Sr3Pb5TeBr14 in Pm was studied in HSE06+D3, where its net magnetization equals 0.00 μ_B/atom.

α-boron suboxide was studied in r2SCAN, quasi-harmonic to first order, where its mean linear thermal expansion coefficient at 300 K from r2SCAN equals 2.6 ppm/°C, its r2SCAN average linear TEC in the range 300–1000 K equals 5.3 ppm/°C, its mode-averaged Grüneisen parameter at 300 K calculated with the r²SCAN functional equals 0.76 and its constant-volume thermal pressure coefficient at 300 K from the r2SCAN functional equals 1.75 MPa/K.

C3H3O3N3 in R32 was studied in optB86b-vdW, where its ΔHf equals -0.69 eV/atom.

Measurements on LiInTe2 (I-42d) find a static permittivity of 7.9 (tetragonal). Within r2SCAN+rVV10, chalcopyrite lithium indium telluride is found to have a static εr of 9.1.

Within DFT (r2SCAN), monoclinic MoNaO₃F in P2₁/m is found to have a volume of 13.4 Å^3/atom.

tetragonal Sc₂H₃ in P4̄m2 was studied in DFT-PBEsol, where its mass density equals 2.94 g/cc and its N(EF) equals 0.32 per eV per atom.

Experimentally, LiAlH4 (P21/c) has a density of 917 kg/m³, or 0.917 g/cm³ (298 K) and a cohesive energy of 1472.7 kJ/mol (standard enthalpy of atomisation at 298 K). Within r2SCAN+rVV10, α-LiAlH4 in P21/c is found to have a mass density of 0.96 g/cc, a formation energy with respect to competing phases of 36 meV/atom and a cohesive energy per atom of 2.65 eV/atom.

Within DFT (r2SCAN), tetragonal copper tungsten selenide in I4̄2m is found to have a mass density of 5.99 g/cc, a formation energy with respect to competing phases of -33 meV/atom and a cohesive energy per atom of 4.10 eV/atom.

Within DFT-PBEsol, cubic MoSi in Pm3̄m (wavelength: 633, thickness: 10) is found to have an a* of -4, a CIELAB yellow-blue coordinate b* of 22, a CIELAB chroma C*ab of 23, a flat-surface absorptance averaged over the solar spectrum of 22 %, a visible light transmittance of a film 10 nm thick of 35 % and a spectral bandwidth of optical hyperbolicity of 0.00 eV.

Within r2SCAN+rVV10, orthorhombic TaCo₂Te₂ in Pnma is found to have a maximum local moment m_max of 1.12 μ_B, a volume magnetization μ0M of 0.00 T, a spin polarization ratio at the Fermi energy (absolute value) of 0.0 % and a ferromagnetic stabilization energy relative to the lowest competing magnetic order of -20 meV per magnetic atom.

Within hybrid DFT (HSE06), jadeite (NaAlSi2O6) in C2/c is found to have a theoretical VBM–CBM gap of 7.43 eV.

orthorhombic AuCa₃Na₂Sb₃ in Imm2 was studied in hybrid DFT (HSE06), where its theoretical VBM–CBM gap equals 1.71 eV.

rhombohedral bismuth selenide was studied in DFT-PBEsol, where its net magnetization equals 0.00 μ_B/atom.

monoclinic Al₂YSbSe₆ in Pm was studied in r2SCAN+rVV10, where its ΔHf equals -1.08 eV/atom.

monoclinic Lu₂CaTe₂Br₄ in C2/m was studied in r2SCAN+rVV10, where its ΔHf equals -1.92 eV/atom.

Within DFT (r2SCAN), orthorhombic Rb₂OTe in Cmc2₁ is found to have a theoretical EP at the smallest direct gap of 0.69 eV.

monoclinic Ba₂B₆O₁₃H₄ in P2₁ was studied in DFT (r2SCAN), where its ε∞ equals 2.74, its frequency of the lowest Γ-point optical mode equals 54 1/cm and its maximum phonon frequency ω_max at Γ (with NAC) equals 3699 1/cm.

Within DFT (r2SCAN), cubic PtZrCa in F4̄3m is found to have a lowest plasma energy ħω_p over all polarisations of 4.17 eV, a flat-surface absorptance averaged over the solar spectrum of 46 %, a Q_LSP (−ε′/ε″) at 633 nm of 0.58, a power reflection coefficient at 633 nm of 62 % and a visible light transmittance of a film 10 nm thick of 40 %.

Within HSE06, on the structure from r2SCAN, of the electrons alone, at long wavelengths, orthorhombic CsClO₂ in Cmcm is found to have an optical birefringence from the HSE06 hybrid functional of 0.165 and a refractive index from the HSE06 hybrid functional of 1.559.

Within r2SCAN, of the electrons alone, at long wavelengths, monoclinic TlLi₃Cl₆ in C2/m is found to have a linear birefringence of 0.108 and an index of refraction of 1.852.

Within DFT (r2SCAN), rhombohedral PtLi₂P in R3m is found to have a mass density of 6.77 g/cc, a formation energy with respect to competing phases of -29 meV/atom and a N(EF) of 0.27 per eV per atom.

Experimentally, ZrO2 (phase not stated) has a band gap of 5.8 eV (indirect). anatase-type ZrO2 in I41/amd was studied in DD-r2SCANH with spin-orbit coupling, where its theoretical VBM–CBM gap equals 6.66 eV.

Within r2SCAN+rVV10, rhombohedral RuLa₂I in R3̄m is found to have a volume of 31.0 Å^3/atom.

CaNiN in P4/mmm (compare: structure) was studied in PBEsol against the same structure, where its PBEsol total energy minus that of the lower structure in the attempt's report equals 34 meV/atom.

Within r2SCAN+rVV10, alpha-ZrNI in Pmmn is found to have a ΔHf of -1.67 eV/atom.

Within DFT (r2SCAN), MgOsIr2 in Imm2 is found to have a mass density of 17.26 g/cc, a formation energy with respect to competing phases of 158 meV/atom, a cohesive energy per atom of 6.11 eV/atom and a N(EF) of 0.63 per eV per atom.

Within a thermal average over PBEsol's bands (fitted to HSE06's), KAgO in I4/mmm (carriers: holes) is found to have a valence-band conductivity effective mass based on HSE06 bands of 3.846 mₑ.

Within DFT (r2SCAN), HfRuP in P-62m is found to have a volume of 14.9 Å^3/atom.

trigonal SrTl₂O₂ in P3̄m1 was studied in DFT (r2SCAN), where its ΔHf equals -1.62 eV/atom.

tetragonal Pd₂FeH₂ in I4/mmm was studied in DFT (r2SCAN), where its √⟨v_F²⟩ equals 4.33 10⁵ m/s.

orthorhombic SrRa₂Br₆ in Immm was studied in r2SCAN+rVV10, where its static εr equals 7.2.

monoclinic AlBe₃LiS₅ in P2₁ was studied in G₀W₀@r2SCAN, where its smallest direct quasiparticle gap from G0W0 on top of r2SCAN equals 5.89 eV and its lowest direct bandgap relative to the fundamental bandgap (one-shot GW from r2SCAN) equals 0.16 eV.